polar Pca2₁ Hf₀.₅Zr₀.₅O₂ with cation-site fractions of 6.25% Ba and 12.5% Ta, no applied stress, one quasirandom Hf₁₃Zr₁₃Ta₄Ba₂O₆₄ supercell, single-domain homogeneous reversal, Pbcm-mediated, O crossing from one side of the cation planes to the other; DFT (PBEsol) (remark: the same calculation in r2SCAN+rVV10 missed its lab check; real films switch at far lower fields); intrinsic coercive field from the path's steepest slope (forward): 13.8 MV/cm; intrinsic coercive field from the path's steepest slope (backward): 15.8 MV/cm
beryllium-doped HfO₂ in the polar Pca2_1 phase, Be on 3.12% of cation sites with compensating V_O on 1.56% of O sites, (111) layer under equibiaxial strain of 0%, one Hf₃₁BeO₆₃ special quasi-random cell, domain-wall-free polarization reversal through the tetragonal phase; r2SCAN+rVV10 (remark: this method missed its lab check; the tetragonal structure is distorted; real films switch at far lower fields); intrinsic coercive field from the path's steepest slope (forward): 16.1 MV/cm; intrinsic coercive field from the path's steepest slope (backward): 13.6 MV/cm
polar orthorhombic (Pca21) HfO2 with La on 6.25% of the cation sites and compensating vacancies on 1.56% of the O sites, (111) film at +3% biaxial strain, one quasi-random Hf30La2O63 cell, uniform polarization reversal with oxygen crossing the cation planes, through Pbcm; r2SCAN+rVV10 (remark: this method missed its lab check; real films switch at far lower fields); intrinsic coercive field from the path's steepest slope (forward): 19.4 MV/cm; intrinsic coercive field from the path's steepest slope (backward): 18.0 MV/cm
polar Pca2₁ ZrO₂ with cation-site fractions of 6.25% Zn and 6.25% Mo, no applied stress, one quasirandom Zr₂₈Zn₂Mo₂O₆₄ supercell, single-domain homogeneous reversal, Pbcm-mediated, O crossing from one side of the cation planes to the other; DFT (r2SCAN) (remark: the same calculation in r2SCAN+rVV10 missed its lab check; real films switch at far lower fields); intrinsic coercive field from the path's steepest slope (forward): 12.9 MV/cm; intrinsic coercive field from the path's steepest slope (backward): 11.8 MV/cm
wurtzite AlN with Mg on 16.7% of the cation sites and Zr on 16.7% of the cation sites, (0001) film at +2% biaxial strain, one quasi-random Al32Mg8Zr8N48 cell, uniform polarization reversal through the layered hexagonal structure; DFT (PBEsol) (remark: the same calculation in r2SCAN+rVV10 missed its lab check; real films switch at far lower fields); intrinsic coercive field from the path's steepest slope (forward): 12.9 MV/cm; intrinsic coercive field from the path's steepest slope (backward): 12.3 MV/cm
polar Pca2₁ ZrO₂ with cation-site fractions of 3.12% Ge and 3.12% Ce, no applied stress, one quasirandom Zr₃₀GeCeO₆₄ supercell, single-domain homogeneous reversal, Pbcm-mediated, O crossing from one side of the cation planes to the other; DFT (LDA) (remark: the same calculation in r2SCAN+rVV10 missed its lab check; real films switch at far lower fields); intrinsic coercive field from the path's steepest slope (forward): 14.4 MV/cm; intrinsic coercive field from the path's steepest slope (backward): 14.5 MV/cm
w-ZnO with 8.33% Ga and 4.17% compensating vacancies on the cation sublattice, zero stress, one Zn₄₂Ga₄O₄₈ SQS supercell, coherent switching path through the planar layered-hexagonal structure; DFT (PBEsol) (remark: the same calculation in r2SCAN+rVV10 missed its lab check; real films switch at far lower fields); intrinsic coercive field from the path's steepest slope (forward): 16.8 MV/cm; intrinsic coercive field from the path's steepest slope (backward): 15.6 MV/cm
charge-compensated La/Gd co-doped polar orthorhombic Hf₀.₅Zr₀.₅O₂ (Pca2_1) with La on 3.12% and Gd on 3.12% of cation sites and vacancies on 1.56% of O sites, no applied stress, one quasirandom Hf₁₅Zr₁₅LaGdO₆₃ supercell, single-domain homogeneous reversal, Pbcm-mediated, O crossing from one side of the cation planes to the other; DFT (r2SCAN) (remark: the same calculation in r2SCAN+rVV10 missed its lab check; real films switch at far lower fields); intrinsic coercive field from the path's steepest slope (forward): 16.9 MV/cm; intrinsic coercive field from the path's steepest slope (backward): 17.2 MV/cm
wurtzite Zn0.67Mg0.33O with Ca on 4.17% of the cation sites, stress-free, one quasi-random Zn30Mg16Ca2O48 cell, uniform polarization reversal through the layered hexagonal structure; DFT (PBEsol) (remark: the same calculation in r2SCAN+rVV10 missed its lab check; real films switch at far lower fields); intrinsic coercive field from the path's steepest slope (forward): 11.4 MV/cm; intrinsic coercive field from the path's steepest slope (backward): 11.6 MV/cm
polar orthorhombic (Pca21) ZrO2 with Ti on 12.5% of the cation sites, (001) film at 0% biaxial strain, one quasi-random Zr28Ti4O64 cell, uniform polarization reversal with the polar and spacer layers swapping roles; DFT (LDA) (remark: the same calculation in r2SCAN+rVV10 missed its lab check; real films switch at far lower fields); intrinsic coercive field from the path's steepest slope (forward): 9.5 MV/cm; intrinsic coercive field from the path's steepest slope (backward): 8.5 MV/cm
polar orthorhombic (Pca21) Hf0.5Zr0.5O2 with Ce on 12.5% of the cation sites, (001) film at -2% biaxial strain, one quasi-random Hf14Zr14Ce4O64 cell, uniform polarization reversal through the tetragonal structure; DFT (LDA) (remark: the same calculation in r2SCAN+rVV10 missed its lab check; real films switch at far lower fields); intrinsic coercive field from the path's steepest slope (forward): 13.3 MV/cm; intrinsic coercive field from the path's steepest slope (backward): 12.9 MV/cm
yttrium-doped HfO₂ in the polar Pca2_1 phase, Y on 6.25% of cation sites with compensating V_O on 1.56% of O sites, (111) film with εxx = εyy = +2% in the film plane, one Hf₃₀Y₂O₆₃ SQS supercell, homogeneous reversal via space group Pbcm, O atoms traversing the cation planes; DFT (r2SCAN) (remark: the same calculation in r2SCAN+rVV10 missed its lab check; real films switch at far lower fields); intrinsic coercive field from the path's steepest slope (forward): 20.3 MV/cm; intrinsic coercive field from the path's steepest slope (backward): 19.4 MV/cm
w-ZnS:Ca with Ca at 16.7% of cation sites, zero stress, one Zn₄₀Ca₈S₄₈ SQS supercell, coherent switching path through the planar layered-hexagonal structure; r2SCAN+rVV10 (remark: this method missed its lab check; real films switch at far lower fields); intrinsic coercive field from the path's steepest slope (forward): 24.7 MV/cm; intrinsic coercive field from the path's steepest slope (backward): 26.4 MV/cm
polar orthorhombic (Pca21) ZrO2 with Ca on 6.25% of the cation sites and Mo on 6.25% of the cation sites, stress-free, one quasi-random Zr28Ca2Mo2O64 cell, uniform polarization reversal through the tetragonal structure; DFT (LDA) (remark: the same calculation in r2SCAN+rVV10 missed its lab check; probably an upper bound; real films switch at far lower fields); intrinsic coercive field from the path's steepest slope (forward): 9.6 MV/cm; intrinsic coercive field from the path's steepest slope (backward): 10.1 MV/cm
(Mg, Zr)-codoped w-AlN with Mg on 8.33% and Zr on 8.33% of cation sites, (0001) film, +3% biaxial strain, Al₄₀Mg₄Zr₄N₄₈ SQS cell, homogeneous polarization switching via the h-BN-like structure; DFT (r2SCAN) (remark: the same calculation in r2SCAN+rVV10 missed its lab check; real films switch at far lower fields); intrinsic coercive field from the path's steepest slope (forward): 16.6 MV/cm; intrinsic coercive field from the path's steepest slope (backward): 16.6 MV/cm
polar Pca2₁ HfO₂ with cation-site fractions of 3.12% Sc and 3.12% P, fully relaxed, one Hf₃₀ScPO₆₄ SQS, uniform switching through the tetragonal P4_2/nmc structure; r2SCAN+rVV10 (remark: this method missed its lab check; the tetragonal structure is distorted; real films switch at far lower fields); intrinsic coercive field from the path's steepest slope (forward): 50.6 MV/cm; intrinsic coercive field from the path's steepest slope (backward): 28.4 MV/cm
(Sr, Ge)-codoped w-GaN with Sr on 8.33% and Ge on 8.33% of cation sites, zero stress, one Ga₄₀Sr₄Ge₄N₄₈ SQS supercell, coherent switching path through the planar layered-hexagonal structure; r2SCAN+rVV10 (remark: this method missed its lab check; real films switch at far lower fields); intrinsic coercive field from the path's steepest slope (forward): 44.2 MV/cm; intrinsic coercive field from the path's steepest slope (backward): 44.9 MV/cm
(Ca, Si)-codoped w-AlN with Ca on 16.7% and Si on 16.7% of cation sites, (0001) film, -1% biaxial strain, Al₃₂Ca₈Si₈N₄₈ SQS cell, homogeneous polarization switching via the h-BN-like structure; DFT (PBEsol) (remark: the same calculation in r2SCAN+rVV10 missed its lab check; real films switch at far lower fields); intrinsic coercive field from the path's steepest slope (forward): 46.4 MV/cm; intrinsic coercive field from the path's steepest slope (backward): 48.2 MV/cm
polar orthorhombic ZrO₂ (S.G. 29, Pca21), 1.56% O site vacancies, uncompensated, (001) orientation, -2% equibiaxial strain, Zr₃₂O₆₃ simulation cell, homogeneous switching through the tetragonal (T) phase; r2SCAN+rVV10 (remark: this method missed its lab check; real films switch at far lower fields); intrinsic coercive field from the path's steepest slope (forward): 11.4 MV/cm; intrinsic coercive field from the path's steepest slope (backward): 11.4 MV/cm
lanthanum-doped ZrO₂ in the polar Pca2_1 phase, La on 6.25% of cation sites with compensating V_O on 1.56% of O sites, (111) film with εxx = εyy = -3% in the film plane, one Zr₃₀La₂O₆₃ SQS supercell, homogeneous reversal via space group Pbcm, O atoms traversing the cation planes; DFT (r2SCAN) (remark: the same calculation in r2SCAN+rVV10 missed its lab check; real films switch at far lower fields); intrinsic coercive field from the path's steepest slope (forward): 12.3 MV/cm; intrinsic coercive field from the path's steepest slope (backward): 12.8 MV/cm
polar orthorhombic (Pca21) HfO2 with Ba on 6.25% of the cation sites and Nb on 12.5% of the cation sites, stress-free, one quasi-random Hf26Nb4Ba2O64 cell, uniform polarization reversal through the tetragonal structure; DFT (LDA) (remark: the same calculation in r2SCAN+rVV10 missed its lab check; real films switch at far lower fields); intrinsic coercive field from the path's steepest slope (forward): 14.9 MV/cm; intrinsic coercive field from the path's steepest slope (backward): 14.7 MV/cm
polar orthorhombic (Pca21) ZrO2 with Zn on 3.12% of the cation sites and Mo on 3.12% of the cation sites, stress-free, one quasi-random Zr30ZnMoO64 cell, uniform polarization reversal through the tetragonal structure; DFT (PBEsol) (remark: the same calculation in r2SCAN+rVV10 missed its lab check; real films switch at far lower fields); intrinsic coercive field from the path's steepest slope (forward): 7.0 MV/cm; intrinsic coercive field from the path's steepest slope (backward): 7.1 MV/cm
(Ca, Si)-codoped w-Al₀.₇₅Sc₀.₂₅N with Ca on 4.17% and Si on 4.17% of cation sites, zero stress, one Al₃₂Sc₁₂Si₂Ca₂N₄₈ SQS supercell, coherent switching path through the planar layered-hexagonal structure; DFT (PBEsol) (remark: the same calculation in r2SCAN+rVV10 missed its lab check; real films switch at far lower fields); intrinsic coercive field from the path's steepest slope (forward): 15.3 MV/cm; intrinsic coercive field from the path's steepest slope (backward): 13.4 MV/cm
polar orthorhombic ZrO₂ (space group Pca2_1) with 6.25% of the cations replaced by Sc and 3.12% of the anions replaced by Cl, no applied stress, one quasirandom Zr₃₀Sc₂O₆₂Cl₂ supercell, single-domain homogeneous reversal, Pbcm-mediated, O crossing from one side of the cation planes to the other; DFT (r2SCAN) (remark: the same calculation in r2SCAN+rVV10 missed its lab check; real films switch at far lower fields); intrinsic coercive field from the path's steepest slope (forward): 12.9 MV/cm; intrinsic coercive field from the path's steepest slope (backward): 12.4 MV/cm
lutetium-doped HfO₂ in the polar Pca2_1 phase, Lu on 6.25% of cation sites with compensating V_O on 1.56% of O sites, (001) layer under equibiaxial strain of 0%, one Hf₃₀Lu₂O₆₃ special quasi-random cell, domain-wall-free polarization reversal through the tetragonal phase; r2SCAN+rVV10 (remark: this method missed its lab check; real films switch at far lower fields); intrinsic coercive field from the path's steepest slope (forward): 15.1 MV/cm; intrinsic coercive field from the path's steepest slope (backward): 14.2 MV/cm
polar Pca2₁ ZrO₂ with cation-site fractions of 3.12% Sr and 3.12% Mo, zero stress, single Zr₃₀SrMoO₆₄ SQS cell, homogeneous polarization switching with polar and spacer layers interchanged; r2SCAN+rVV10 (remark: this method missed its lab check; real films switch at far lower fields); intrinsic coercive field from the path's steepest slope (forward): 7.2 MV/cm; intrinsic coercive field from the path's steepest slope (backward): 6.7 MV/cm
(Zn, Hf)-codoped w-AlN with Zn on 8.33% and Hf on 8.33% of cation sites, (0001) film, +3% biaxial strain, Al₄₀Zn₄Hf₄N₄₈ SQS cell, homogeneous polarization switching via the h-BN-like structure; DFT (LDA) (remark: the same calculation in r2SCAN+rVV10 missed its lab check; real films switch at far lower fields); intrinsic coercive field from the path's steepest slope (forward): 15.8 MV/cm; intrinsic coercive field from the path's steepest slope (backward): 16.2 MV/cm
polar Pca2₁ HfO₂ with cation-site fractions of 6.25% La and 6.25% V, no applied stress, one quasirandom Hf₂₈La₂V₂O₆₄ supercell, single-domain homogeneous reversal, Pbcm-mediated, O crossing from one side of the cation planes to the other; DFT (PBEsol) (remark: the same calculation in r2SCAN+rVV10 missed its lab check; real films switch at far lower fields); intrinsic coercive field from the path's steepest slope (forward): 14.9 MV/cm; intrinsic coercive field from the path's steepest slope (backward): 10.7 MV/cm
Pca2₁ ZrO₂ with 12.5% Al on cation sites and compensating vacancies on 3.12% of O sites, dopants filling adjacent cation planes perpendicular to the b axis in turn, Zr₂₈Al₄O₆₂ cell at zero stress, coherent polarization reversal along the Pbcm pathway, O ions moving across the cation planes; DFT (PBEsol) (remark: the same calculation in r2SCAN+rVV10 missed its lab check; the polar phase is strongly distorted; includes an atom's hop to another site; real films switch at far lower fields); intrinsic coercive field from the path's steepest slope (forward): 16.6 MV/cm; intrinsic coercive field from the path's steepest slope (backward): 15.8 MV/cm
polar Pca2₁ HfO₂ with cation-site fractions of 6.25% Y and 3.12% W, fully relaxed, one Hf₂₉Y₂WO₆₄ SQS, uniform switching through the tetragonal P4_2/nmc structure; r2SCAN+rVV10 (remark: this method missed its lab check; real films switch at far lower fields); intrinsic coercive field from the path's steepest slope (forward): 14.5 MV/cm; intrinsic coercive field from the path's steepest slope (backward): 15.9 MV/cm
wurtzite ZnS with Mg on 8.33% of the cation sites, stress-free, one quasi-random Zn44Mg4S48 cell, uniform polarization reversal through the layered hexagonal structure; DFT (LDA) (remark: the same calculation in r2SCAN+rVV10 missed its lab check; real films switch at far lower fields); intrinsic coercive field from the path's steepest slope (forward): 39.5 MV/cm; intrinsic coercive field from the path's steepest slope (backward): 39.8 MV/cm
w-ZnO with 4.17% Si and 4.17% compensating vacancies on the cation sublattice, zero stress, one Zn₄₄Si₂O₄₈ SQS supercell, coherent switching path through the planar layered-hexagonal structure; DFT (PBEsol) (remark: the same calculation in r2SCAN+rVV10 missed its lab check; real films switch at far lower fields); intrinsic coercive field from the path's steepest slope (forward): 19.4 MV/cm; intrinsic coercive field from the path's steepest slope (backward): 19.4 MV/cm